Simulation summary

At the DFT-r2SCAN level, hexagonal TlPdYb (space group No. 189) shows a calculated band gap of 0.00 eV.
According to DFT-HSE06, hexagonal ZrBr2 (space group No. 194) has a calculated band gap of 1.03 eV.
According to DFT-r2SCAN, monoclinic Ti2MgCaO6 (space group No. 11) has a calculated band gap of 2.72 eV.
According to DFT-r2SCAN, Sc2Tc3Ru (space group R-3m) has a calculated band gap of 0.00 eV.
At the DFT-HSE06 level, cubic GeCl4 (space group No. 215) shows a calculated band gap of 4.84 eV.
At the r2SCAN+rVV10 level, CaY3 (space group Pm-3m) shows a calculated band gap of 0.00 eV.
At the DFT-HSE06 level, trigonal Sm2O2CN2 (space group No. 164) (remark: 4f levels left out) shows a calculated band gap of 5.11 eV.
According to DFT-HSE06, monoclinic AlB2P3O12 (space group No. 5) has a calculated band gap of 8.42 eV.
At the DFT-HSE06 level, rhombohedral PbLiF3 (space group No. 161) shows a calculated band gap of 5.67 eV.
According to PBE0, Cs2HfF6 (space group P-3m1) has a calculated band gap of 10.15 eV.
At the DFT-HSE06 level, monoclinic LuLi3F6 (space group No. 5) shows a calculated band gap of 9.39 eV.
According to DFT-HSE06, orthorhombic AlPS4 (space group No. 16) has a calculated band gap of 3.57 eV.